- 4H-SiC (#186), Ti at an interstitial site (Ti$_\text{i}$), 4H polytype, charge +2, spin 1, about C3v symmetry, nucleus: C with 4 Si at 1.78 to 1.90 Å, 3.99 Å from the atom with the most spin, mean of 3 alike: DD-PBE0 on HSE06 geometries isotropic ¹³C hyperfine coupling constant 5.01 MHz, anisotropic ¹³C HFC A$_{aniso}$ (A∥ = A$_{iso}$ + 2A_aniso) 0.71 MHz, net spin within the atom's Voronoi cell 0.008 electrons